| crystal | symmetry | system | method | strain energy [meV atom⁻¹] | ⟨σ∥⟩ (tension positive) [GPa] |
|---|---|---|---|---|---|
| rhombohedral Fe3Mn | R-3m | (11-20) plane strained biaxially by +1% | MEAM (force field) | 2.366 | 3.128 |
| tetragonal ZrHfSiGeO8 | I-4m2 | +3.6% biaxial strain in (001), no Poisson relaxation | DFT (PBE) | 33.65 | 11.78 |
| wurtzite MgTe | P63mc | -1% biaxial strain in the (0001) plane | DFT (PBE) | 1.356 | -0.619 |
| monoclinic AlGaIn2Sb4 | Pm | (100) plane strained biaxially by -1.6% | PET-OMAD-S (machine-learned potential) | 3.190 | -1.014 |
| orthorhombic ScGeSbTe4 | Cmme | +1.6% biaxial strain in (001), no Poisson relaxation | DFT (PBE) | 3.973 | 1.353 |
| thortveitite (Sc2Si2O7) | - | (001) plane strained biaxially by +2% | PET-MAD-S 1.6 (machine-learned potential) | 6.645 | 4.557 |
| trigonal Sn8Pd3Au5 | P-3m1 | (0001) plane strained biaxially by +1.5% | PET-MAD-S 1.6 (machine-learned potential) | 4.492 | 2.151 |
| hexagonal Co3Ti3Ge2Si | P-62m | (0001) plane strained biaxially by -4.5% | MACE-MPA-0 (machine-learned potential) | 35.45 | -10.82 |